crystal	space group	case	functional	result
RuGa2	Fddd	+1.5% biaxial strain in the (001) plane	WC	energy relative to the unstrained cell 5.543 meV/atom; mean in-plane stress, positive in tension 4.102 GPa
SnGe3Si6	Imm2	+3% biaxial strain in the (100) plane, other dimensions held	GFN1-xTB (tight binding)	energy relative to the unstrained cell 21.63 meV/atom; mean in-plane stress, positive in tension 4.456 GPa
titania-II	Pbcn	-0.5% biaxial strain in the (001) plane	DFT (PBEsol)	energy relative to the unstrained cell 0.567 meV/atom; mean in-plane stress, positive in tension -1.806 GPa
InAl4N2P3	R3m	+2% biaxial strain in the (10-10) plane	r2SCAN meta-GGA	energy relative to the unstrained cell 8.732 meV/atom; mean in-plane stress, positive in tension 3.940 GPa
Ba1 Nb2 O8 Ti1	P-3m1	-3% uniaxial strain along [11-20]	PET-OMat-S+D3(BJ) (machine-learned potential)	energy relative to the unstrained cell 3.859 meV/atom; uniaxial stress, positive in tension -2.343 GPa
Cs1 F4 Tl1 Zn1	I4mm	+3% uniaxial strain along [001], other dimensions held	r2SCAN+SOC	energy relative to the unstrained cell 1.970 meV/atom; uniaxial stress, positive in tension 1.071 GPa
WOCl4	I4	+1% biaxial strain in the (001) plane	r2SCAN+rVV10	energy relative to the unstrained cell 0.358 meV/atom; mean in-plane stress, positive in tension 0.241 GPa
N6 Zn1	P2₁/c	+1.5% uniaxial strain along [010]	r2SCAN+D3(BJ)-ATM	energy relative to the unstrained cell 0.183 meV/atom; uniaxial stress, positive in tension 0.235 GPa
NbP2	C2/m	-1% biaxial strain in the (001) plane	PET-OMat-S (machine-learned potential)	energy relative to the unstrained cell 2.808 meV/atom; mean in-plane stress, positive in tension -2.611 GPa
B3 N1 P2	Imm2	+3.6% uniaxial strain along [001], other dimensions held	GFN1-xTB (tight binding)	energy relative to the unstrained cell 14.95 meV/atom; uniaxial stress, positive in tension 13.39 GPa
LiIrTe2	P-3m1	+6.75% shear strain between [11-20] and [1-100]	r2SCAN+SOC	energy relative to the unstrained cell 16.56 meV/atom; shear stress 3.541 GPa
ordered Cs₀.₂₅K₀.₇₅Cl	Cmmm	+4.5% biaxial strain in the (010) plane	PET-OMAD-S (machine-learned potential)	energy relative to the unstrained cell 14.57 meV/atom; mean in-plane stress, positive in tension 1.332 GPa
ordered W₀.₇₅Mo₀.₂₅SO	Pm	-1% uniaxial strain along [100]	r2SCAN+D3(BJ)	energy relative to the unstrained cell 1.542 meV/atom; uniaxial stress, positive in tension -3.374 GPa
Na2LaScSeS3	Pm	+1% biaxial strain in the (010) plane	PET-OMat-S (machine-learned potential)	energy relative to the unstrained cell 1.221 meV/atom; mean in-plane stress, positive in tension 0.815 GPa
BaGeAs2O8	C2/m	+1% biaxial strain in the (001) plane	DFT (PBEsol)	energy relative to the unstrained cell 1.524 meV/atom; mean in-plane stress, positive in tension 1.729 GPa
YAlN2	P3m1	+1.5% uniaxial strain along [1-100]	DFT (PBEsol)	energy relative to the unstrained cell 1.242 meV/atom; uniaxial stress, positive in tension 1.904 GPa
thortveitite-type indium disilicate	-	-2% uniaxial strain along [001]	DFT (PBEsol)	energy relative to the unstrained cell 2.142 meV/atom; uniaxial stress, positive in tension -2.795 GPa
Mg2 Pb3 S3 Se2	R-3m	-2% biaxial strain in the (10-10) plane	MACE-MPA-0 (machine-learned potential)	energy relative to the unstrained cell 5.374 meV/atom; mean in-plane stress, positive in tension -1.773 GPa
Ac1 N4 V1 Zn2	I-42m	+2% uniaxial strain along [001], other dimensions held	DFT (PBEsol)	energy relative to the unstrained cell 2.262 meV/atom; uniaxial stress, positive in tension 2.711 GPa
Cu2STe	P-4m2	+0.8% biaxial strain in the (100) plane	MACE-MPA-0 (machine-learned potential)	energy relative to the unstrained cell 0.572 meV/atom; mean in-plane stress, positive in tension 0.523 GPa
Al2 As2 In1 N1	P3m1	-1% biaxial strain in the (0001) plane	rMS-RPBEl	energy relative to the unstrained cell 2.440 meV/atom; mean in-plane stress, positive in tension -1.776 GPa
rocksalt calcia	-	-1% biaxial strain in the (111) plane	DFT (PBEsol)	energy relative to the unstrained cell 2.351 meV/atom; mean in-plane stress, positive in tension -2.527 GPa
Ca2 S4 Th1	Cmmm	-1.5% uniaxial strain along [001]	r2SCAN meta-GGA	energy relative to the unstrained cell 1.817 meV/atom; uniaxial stress, positive in tension -1.411 GPa
stannite Cu₂HgSiTe₄	-	+1% biaxial strain in the (110) plane	PET-MAD-S 1.6+D3(BJ) (machine-learned potential)	energy relative to the unstrained cell 1.873 meV/atom; mean in-plane stress, positive in tension 1.024 GPa